An O vacancy defect in baddeleyite-type hafnium(IV) oxide (on the O site with 4 Hf neighbours at a mean 2.20 Å, net spin 1 μB at charge +1 and 0 μB at charge 0, in a metastable form at charge +1) was studied in hybrid DFT (HSE06) (remark: such values missed their lab check), where its Franck–Condon relaxation energy in charge state +1 after a vertical transition from charge state 0 equals 1.01 eV, its Huang-Rhys parameter for charge state +1, from the relaxed geometry of charge state 0 equals 31, its effective harmonic phonon energy of the q = +1 potential energy curve in the +1/0 configuration coordinate diagram equals 26 meV, its Franck–Condon relaxation energy in charge state 0 after a vertical transition from charge state +1 equals 1.00 eV, its Huang-Rhys parameter for charge state 0, from the relaxed geometry of charge state +1 equals 30 and its effective harmonic phonon energy of the q = 0 potential energy curve in the +1/0 configuration coordinate diagram equals 27 meV.

Within DD-r²SCAN, an interstitial Ir atom in α-quartz silicon(IV) oxide [P3₂21] (net spin 0 μB at charge -1 and 1 μB at charge -2, in a metastable form at charge -2) (remark: from an extrapolated curve; such values missed their lab check) is found to have a Franck–Condon relaxation energy in charge state -2 after a vertical transition from charge state -1 of 3.05 eV.

An interstitial Fe atom in beta-trisilicon tetranitride (net spin 3 μB at charge -1 and 2 μB at charge -2, in a metastable form at charge -1) was studied in DFT (r2SCAN) (remark: a lower electronic state was found; such values missed their lab check), where its Franck–Condon relaxation energy in charge state -1 after a vertical transition from charge state -2 equals 1.40 eV, its Huang-Rhys parameter for charge state -1, from the relaxed geometry of charge state -2 equals 36, its effective harmonic phonon energy of the q = -1 potential energy curve in the -1/-2 configuration coordinate diagram equals 35 meV, its Franck–Condon relaxation energy in charge state -2 after a vertical transition from charge state -1 equals 1.71 eV, its Huang-Rhys parameter for charge state -2, from the relaxed geometry of charge state -1 equals 24 and its effective harmonic phonon energy of the q = -2 potential energy curve in the -1/-2 configuration coordinate diagram equals 67 meV.

Within DD-r²SCAN, Mg substituting for Si in 4H-carborundum [P6₃mc] (on the quasi-cubic site of Si, net spin 1 μB at charge -1 and 0 μB at charge -2) (remark: such values missed their lab check) is found to have a Franck–Condon relaxation energy in charge state -1 after a vertical transition from charge state -2 of 0.36 eV, a Huang-Rhys parameter for charge state -1, from the relaxed geometry of charge state -2 of 5.1, an effective harmonic phonon energy of the q = -1 potential energy curve in the -1/-2 configuration coordinate diagram of 62 meV, a Franck–Condon relaxation energy in charge state -2 after a vertical transition from charge state -1 of 0.43 eV, a Huang-Rhys parameter for charge state -2, from the relaxed geometry of charge state -1 of 5.6 and an effective harmonic phonon energy of the q = -2 potential energy curve in the -1/-2 configuration coordinate diagram of 70 meV.